Computed values

| compound | method | interface energy E<sub>int</sub> [J/m^2] |
|---|---|---|
| film of zirconium monosilicide on SiGe(110) | r²SCAN | 1.29 |
| film of cobalt aluminide on zinc sulfide (110) | r²SCAN | 1.09 |
| RuGa on O-terminated diamond(111) | r²SCAN | -2.66 |
| film of titanium phosphide on zinc oxide (0001) | r²SCAN | -1.49 |
| film of barium on aluminum antimonide (110) | r²SCAN | -1.95 |
| film of Er<sub>3</sub>Si<sub>5</sub> on cadmium sulfide (0001) | r²SCAN | -1.50 |
| film of dinickel silicide on silicon(001), with interfacial Be | r²SCAN | 1.02 |
| film of YAg on 3C-SiC(001) | r²SCAN | 1.36 |
| film of zirconium on 4H-SiC(000-1) | r²SCAN | -0.03 |
| film of Ti<sub>3</sub>Au on InGaAs<sub>2</sub>(001) | r²SCAN | -0.33 |
| film of TiRu on 4H-SiC(0001) | r²SCAN | 2.18 |
| film of titanium silicon carbide on AlGaAs<sub>2</sub>(110) | r²SCAN | -0.56 |
| film of tantalum monoboride on silicon(110) | r²SCAN | 1.65 |
| film of Ni<sub>2</sub>In<sub>3</sub> on F-terminated diamond(111) | r²SCAN | -4.68 |
| film of dimolybdenum nitride on aluminum phosphide (110) | r²SCAN | 1.56 |
| TiAl on 6H-SiC(000-1) | r²SCAN | 0.69 |